First-principles data

hexagonal RbKLiP (No. 186) / rVV10 (remark: doubtful: it relaxed to a cell whose proportions differ from the given one's by over 8%) / mean electron mass 0.12 m_e